| compound | space group | case | method | remark | result |
|---|---|---|---|---|---|
| Ag4 I8 K2 Li1 Na1 | P222, #16 | - | r2SCAN meta-GGA | - | onset of strong absorption (10 per μm) 3.373 eV; reflectance at 589 nm 13.21 %; refractive index at 589 nm 2.142; extinction coefficient at 589 nm 0.000; refractive index at 193 nm 2.098; extinction coefficient at 193 nm 1.123 |
| Bi1 In5 | R32, #155 | neutral point defect O_i, simulation box of 24 atoms | DFT-LDA | doubtful: the cells may differ in a second way, such as a distortion that only some of them made, so their differences needn't come from the stated change | density of states within about 0.4 eV of the Fermi level 0.460 states/eV per atom |
| Al8 Ru1 | - | thin film exposing the (100) face, ≈13-Å-thick layer, film plane {110} in the underlying cubic frame, outermost Al exchanged for Ti | r2SCAN meta-GGA | doubtful | work function 3.66 eV |
| Ag2Al | P4/nmm | Pt substituting for Ag (next to 12 Ag), 1 in 16 | r2SCAN meta-GGA | - | substitution energy -0.20 eV |
| Ge2 Pd1 Zr2 | P4/mbm, #127 | - | r2SCAN meta-GGA | - | lattice constant a 6.643 Å; lattice constant c 4.052 Å; density 8.064 g/cm³; mean distance to the nearest neighbour 2.602 Å; shortest distance between two atoms 2.479 Å |
| WSi3C4 | Cm | (010) surface, 6.2 Å film | DFT (PBEsol) | doubtful: the gap is so narrow that the bands may be crossed or inverted | calculated band gap 0.08 eV |
| Au3 Ca2 In2 Pd1 | P3m1, #156 | - | HSE06 hybrid DFT | - | density of states within about 0.4 eV of the Fermi level 0.377 states/eV per atom |
| Fe5Ga2Si | I4/mmm | - | PBEsol+DMFT | - | largest lasting moment of a d shell in the paramagnet 2.122 μB; largest instantaneous moment of a d shell 2.465 μB |
| Ba1 I1 O6 Rh1(11-20) | P312, #149 | d_slab = 5.2 Å | HSE06 hybrid DFT | - | electron affinity 4.11 eV |
| B4 Li2 O7 | I4_1cd, #110 | point defect As_O (site 3 of 4), on 1 of 28 sublattice sites | r2SCAN meta-GGA | - | net spin moment of the cell 1 μB; largest spin moment on one atom 0.253 μB |
| Co1 Fe4 Zr5(110) | P4/mmm, #123 | d_slab = 8.9 Å | EAM (force field) | - | surface energy 2.28 J/m2 |
| ZrTiMo2C4 | P-1 | Hf substituting for Zr, 1 in 4 | r2SCAN meta-GGA | - | density of states within about 0.4 eV of the Fermi level 0.325 states/eV per atom |
| As2 Cu1 Y2(11-20) | P6_3/mmc, #194 | d_slab = 4.1 Å | r2SCAN meta-GGA | - | mean distance to the nearest neighbour 2.652 Å; distance between the film's outermost nuclei 2.415 Å; shortest distance between two atoms 2.465 Å |
| Au1 C3 Ta4 | P6_3/mmc, #194 | - | DFT (PBEsol) | - | density of states within about 0.4 eV of the Fermi level 0.383 states/eV per atom |
| Ca1 La4 N4 | I4/m, #87 | - | r2SCAN meta-GGA | - | lattice constant a 8.329 Å; lattice constant c 5.323 Å; density 5.861 g/cm³; mean distance to the nearest neighbour 2.462 Å; shortest distance between two atoms 2.439 Å |
| Ni1 Rh5(110) | P4/mmm, #123 | d_slab = 5.7 Å | DFT (PBEsol) | doubtful | density of states within about 0.2 eV of the Fermi level 1.737 states/eV per atom |
| Au7 Mn1 | I4/mmm, #139 | neutral point defect Mn_i, 32-atom supercell, Au-rich conditions | HSE06 hybrid DFT | doubtful: it includes the strain energy of another functional's geometry | formation energy 3.96 eV |
| In3 Ni1 Pd1 | P-3m1, #164 | - | HSEsol | - | calculated band gap 0.00 eV |
| CuAl2-type Ta2Ni | - | point defect Mg_Ta, on 1 of 16 sublattice sites | DFT (PBEsol) | - | density of states within about 0.4 eV of the Fermi level 0.905 states/eV per atom |
| In5 La3 | Cmcm, #63 | point defect Ga_In (site 2 of 3), Ga doping level: 5% | HISS | - | density of states within about 0.4 eV of the Fermi level 0.539 states/eV per atom |
| BaPt2Zn4 | P42/mnm | (100) surface, 11.8 Å film | DFT-LDA | - | work function 3.60 eV |
| Se3 Y1 Zr1(010) | P2_1/m, #11 | d_slab = 5.7 Å | r2SCAN+SOC | - | surface energy 0.77 J/m2 |
| O5 Ta1 V1 | Pnma, #62 | point defect Pb_V, on 1 of 4 sublattice sites | HSE06 hybrid DFT | - | calculated widest gap near the Fermi level 2.223 eV; calculated gap between filled and empty levels 2.223 eV; net spin moment of the cell 1 μB; largest spin moment on one atom 0.788 μB |
| Ga2 In1 N4 Sc1 | C2/m, #12 | neutral point defect Ga_Sc, 32-atom supercell, elemental reference states | DFT-LDA | doubtful: it includes the strain energy of another functional's geometry | formation energy 4.09 eV |